epsilon-indium monoselenide, Re-for-In substitution (Re_In) (site 2 of 2), 1-in-16 replacement / rVV10 (remark: doubtful) / substitution energy 3.59 eV
Y6Ga6SeS2 (space group C2/m) / BEEF-vdW / density of states within about 0.4 eV of the Fermi level 0.249 states/eV per atom
LaAg2Al2 (space group P4/nmm) / HSEsol / calculated band gap 0.00 eV
La3Y2LuO9 (space group P3m1), N substituting for O (next to 2 La, 1 Lu and 1 Y), 3.7% N / DFT-HSE06 / lattice constant a 6.113 Å / lattice constant c 9.448 Å / mean distance from the doped site to its 4 nearest neighbours 2.421 Å / change in volume per atom 0.555 %